At the r²SCAN level, Hf8Co3Cu (C222) shows an electron occupation of the 5d subshell per hafnium atom of 3.1, an occupied Hf 5d band center relative to the Fermi level of -1.87 eV, an electron occupation of the 3d subshell per cobalt atom of 7.9, an occupied Co 3d band center relative to the Fermi level of -2.17 eV, an electron occupation of the 3d subshell per copper atom of 9.6 and an occupied Cu 3d band center relative to the Fermi level of -4.04 eV.
At the r²SCAN level, ScHf2Ni4Ge2Si2 (No. 71) shows an interband imaginary permittivity ε″ at 0.5 eV of 28, an interband imaginary permittivity ε″ at 0.75 eV of 25, an interband imaginary permittivity ε″ at 1 eV of 21, an interband imaginary permittivity ε″ at 1.25 eV of 20, an interband imaginary permittivity ε″ at 1.5 eV of 21 and an interband imaginary permittivity ε″ at 2 eV of 19.
At the r²SCAN level, CaYO(BO3) (No. 62) shows an electron band mass of 0.62 m0.
According to r²SCAN, CeRu2CP (No. 63) (remark: metallic, and in good metals electrons carry most of the heat) has a bulk/shear modulus ratio of 2.26, a speed of longitudinal sound waves of 5.95 km s⁻¹, a transverse speed of sound of 3.14 km s⁻¹, an average sound velocity of 3.51 km s⁻¹, a Debye temp. of 423 K and a κ_min of 1.1 W m-1 K-1.